Calculated properties

ScGe2SbS5 [P3m1]; rev-vdW-DF2 (remark: doubtful); CBM effective mass: 0.78 m0